First-principles data

At the DFT-PBEsol level, the Pb₄CdS₃Se₂(100) surface (No. 107) (4.2 Å film) shows an E_vac − E_CBM of 3.4 eV. According to r2SCAN+D4, the Zn₃Se₂Te(010) surface (No. 9) (18.4 Å film) has an E_vac − E_CBM of 3.7 eV.